DFT results

Ba$_2$Ni$_9$B$_6$ (space group R$\bar{3}$m) by r²SCAN → net spin moment 0.0 Bohr magnetons per atom
Mn$_4$Rh$_3$Pd$_2$Cd$_3$ (space group P4/mmm) by r²SCAN → weighted surface energy γ̄ (Wulff shape) 1.08 J m-2, dominant facet family's share of the equilibrium crystal shape (ECS) area 47 %, flatness of the equilibrium crystal habit 2.14, elongation ratio of the Wulff shape 1, sphericity Ψ of the equilibrium particle shape 0.84, energy of formation for a particle 5 nanometres in size -0.214 eV atom⁻¹
BaMgBeAl$_2$N$_4$ (space group P4$_2$/m) by r²SCAN → enthalpy of formation -1.2 eV atom⁻¹
BaSc$_4$ReOsSb (space group Cmcm) by r2SCAN+rVV10 → mass per unit volume 7.09 g cm⁻³, E$_{compound}$ − E$_{competing}$ phases 78 meV/atom, atomization energy per atom 5.32 eV atom⁻¹, total density of states (TDOS) at E$_F$ 0.63 per eV per atom
Zn2TiO4 (space group R-3) by r2SCAN+rVV10 → mass per unit volume 4.21 g cm⁻³, E$_{compound}$ − E$_{competing}$ phases 64 meV/atom, atomization energy per atom 5.14 eV atom⁻¹ [observed: Zn2TiO4 (spinel, Fd-3m): density 5.32 g/cm³ (X-ray density)]
ScInAl$_2$O$_6$ (space group P$\bar{3}$m1) by r²SCAN → net spin moment 0.0 Bohr magnetons per atom
TlIn$_3$(OH)$_8$F$_4$ (space group P$\bar{1}$) by HSE06+D3 → enthalpy of formation -1.5 eV atom⁻¹
InSi$_4$S (space group R$\bar{3}$m) by optB86b-vdW → mass per unit volume 3.20 g cm⁻³, E$_{compound}$ − E$_{competing}$ phases 20 meV/atom